| Formula | Symmetry | Case | Theory | Longest O bond length in the first coordination shell [Å] | Strain averaged over the two transverse directions [%] |
|---|---|---|---|---|---|
| ordered Ta$_{0.5}$Nb$_{0.5}$O$_2$ | P2$_1$/c | ε_[100] = +3%, uniaxial | r2SCAN | 2.112 | -1.172 |